[ωB97M-V/SMD//B3LYP-D4] the aqueous cleavage of the Si-O bond of Si(OSi(OH)3)2(OH)-OSi(OH)3 (a cluster model of SiO2) by acid hydrolysis with H3O⁺, 3 further explicit waters, etchant at 1 mol/L, associative path (remark: this method missed its lab check; probably too high, as the hydronium must stay beside the bond): Gibbs free energy of activation ΔG‡ at 25 °C for the greatest climb from the reactants or any previously reached minimum = 92.9 kJ/mol, per-bond log10 TST rate (rate in s⁻¹) for 1 M etchant at T = 25 °C = -3.5, log_10 of the per-bond second-order Eyring rate constant (M⁻¹ s⁻¹) at 25 °C in the dilute limit = -3.5
[ωB97M-V/SMD//B3LYP-D4] Si–O bond cleavage in Si(OH)2F-OSi(OH)3 (a cluster model of SiO2) by OH⁻ in aqueous solution, 1 further explicit water, etchant at 1 mol/L, an alternative to the lowest path found, associative path (remark: this method missed its lab check; with so few waters the separated reactants lie too high, so the etchant seems too reactive): Gibbs free energy of activation ΔG‡ at 25 °C for the greatest climb from the reactants or any previously reached minimum = 48.1 kJ/mol